First-principles data

Calculations on AgCoTi₄ in #123 with SevenNet-l3i5 (machine-learned potential) (remark: without LO-TO splitting) yield a highest zone-center phonon of 269 cm⁻¹.